First-principles data

With r2SCAN+rVV10, we obtain for the reaction Zn-O + HCl → Zn-Cl + H-O of one molecule with one Zn-O bond in InGaZnO4 (amorphous) (for cleavage of one typical 1.98 Å bond between the Zn under attack (bound to 4 O) and the departing O (bound to 3 Zn and 1 In, at 86°, 109° and 114° to that bond)) (remark: this method missed its lab check on reaction energies; a learned potential made the glass; other bonds change too; the search is unsure in glasses with a metal; the molecule falls apart with no barrier; the attacked bond doesn't fully break; includes a lasting rearrangement of the glass) a reaction Gibbs energy at 25 °C and 1 bar partial pressure of each gas of 1.27 eV, a reaction Gibbs energy at 400 °C and 1 bar partial pressure of each gas of 1.87 eV and a reaction Gibbs energy at 900 °C and 1 bar partial pressure of each gas of 2.66 eV. With r2SCAN+rVV10, we obtain for the reaction Se-Se + HCl → Se-Cl + H-Se of one molecule with one Se-Se bond in amorphous As2Se3 (at one 2.35 Å bond picked for a low transition state and for a low product, with the attacked Se bonded to 1 Se and 1 As, and the leaving Se to 1 Se and 1 As at an angle of 92° to the bond) (remark: this method missed its lab check on reaction energies; a learned potential made the glass) a reaction Gibbs energy at 25 °C and 1 bar partial pressure of each gas of 0.69 eV, a reaction Gibbs energy at 400 °C and 1 bar partial pressure of each gas of 1.18 eV and a reaction Gibbs energy at 900 °C and 1 bar partial pressure of each gas of 1.80 eV. With r2SCAN+rVV10, we obtain for the reaction Si-N + HBr → Si-Br + H-N of one molecule with one Si-N bond in Hf2Si2O5N2 (amorphous) (at one 1.75 Å bond picked for a low transition state and as typical, with the attacked Si bonded to 2 O and 2 N, and the leaving N to 3 Si at angles of 110° and 120° to the bond) (remark: this method missed its lab check on reaction energies; a learned potential made the glass; other bonds change too; the search is unsure in glasses with a metal; the attacked bond doesn't fully break) a reaction Gibbs energy at 25 °C and 1 bar partial pressure of each gas of 1.55 eV, a reaction Gibbs energy at 400 °C and 1 bar partial pressure of each gas of 2.18 eV and a reaction Gibbs energy at 900 °C and 1 bar partial pressure of each gas of 2.98 eV. Calculations on the reaction Sn-O + HBr → Sn-Br + H-O of one molecule with one Sn-O bond in SnO2 (amorphous) (one typical bond, r = 2.06 Å, θ(Sn–O–Sn) = 119°/131° to it, nearest neighbors of attacked Sn: 5 O, of leaving O: 3 Sn) with r2SCAN+rVV10 (remark: this method missed its lab check on reaction energies; a learned potential made the glass; other bonds change too; the search is unsure in glasses with a metal; the molecule falls apart with no barrier) yield a reaction Gibbs energy at 25 °C and 1 bar partial pressure of each gas of 3.50 eV, a reaction Gibbs energy at 400 °C and 1 bar partial pressure of each gas of 4.15 eV and a reaction Gibbs energy at 900 °C and 1 bar partial pressure of each gas of 4.99 eV.